Computed values

Ga₂AlInAs₂Sb₂ [Pm, no. 6] by r2SCAN0 (remark: doubtful: it includes the strain energy of another functional's geometry) → energy of mixing from InGa3As2Sb2 and InAl3As2Sb2 in the Pm structure 1.571 meV/atom